Simulation summary

At the spin-polarised G₀W₀@HSE06 level, Li3FeO3 (space group Pnma) shows an energy of the lowest unoccupied d state relative to the CBM (G0W0 on HSE06) of 0.00 eV. At the r2SCAN level, HgAg2SiTe4 (space group No. 82) shows a V/N of 31.7 Å3/atom. At the r2SCAN+rVV10 level, GaCa2PS5 (space group No. 62) (non-spin-polarized) shows a calculated Eg of 2.43 eV. At the r2SCAN level, the scandium zirconium nitride ScZr2N3 (space group No. 12) shows a formation energy from the elements of -2.05 eV per atom. At the r2SCAN level, L21 AlTiCo2(1 1 0) shows a γ_surf of 2.54 J/m². According to r2SCAN, a (10-10)-oriented surface of lithium cadmium antimonide LiCdSb (space group No. 186) (remark: may be polar) has a γ_surf of 0.60 J/m². According to r2SCAN, a (1 0 -1)-oriented surface of yttrium zirconium oxide YZr4O9 (space group No. 1) (remark: may be polar) has a γ_surf of 0.86 J/m². At the r2SCAN level, Sr6N3HBr2 (space group No. 164) shows a G-modulus of 31 GPa and a modulus of elasticity of 76 GPa. At the r2SCAN level, V2CP MAX phase(10-12) shows a γ_surf of 2.16 J/m². At the r2SCAN level, La2B4O9 (space group No. 2) shows a total magnetic moment per atom of 0.00 Bohr magnetons per atom. At the r2SCAN+rVV10 level, Cu6I5Br(10-16) (space group No. 156) shows a γ_surf of 0.21 J/m². According to r2SCAN+rVV10, a (0 1 0)-oriented surface of sodium holmium chloride NaHoCl4 (space group No. 2) has a γ_surf of 0.32 J/m². At the r2SCAN level, the zirconium boride ZrB (space group No. 166) shows a bulk modulus K of 157 GPa. At the r2SCAN level, the Ti-Cr-Pd compound Ti2CrPd (space group No. 123) shows a bulk modulus K of 150 GPa. According to HSE06, the magnesium zinc telluride MgZn2Te3 (space group No. 9) has a calculated smallest direct band-gap energy Eg,dir of 2.59 eV. According to r2SCAN, the zirconium iridium hydride Zr5Ir3H (space group No. 193) has a ρ_calc of 11.05 g cm⁻³, an atomization energy per atom of 6.60 eV per atom and a density of states at the Fermi level of 0.664 per eV per atom.